Computed values

With r²SCAN, we obtain for an O atom (bonded to 3 In; to 4 In without the defect; 3.95 Å from the defect) at interstitial H (charge +1; as a hydroxyl; nearest metals In at 2.6 Å, In at 2.6 Å, In at 3.0 Å, In at 3.1 Å and In at 3.2 Å) in amorphous indium gallium zinc oxide with an atomic ratio of In:Ga:Zn = 10:1:1 (remark: such values missed their lab check; a learned potential made the glass; includes a lasting rearrangement of the glass) a C_Q(¹⁷O) of 3.04 MHz and a quadrupole asymmetry parameter η of 0.72.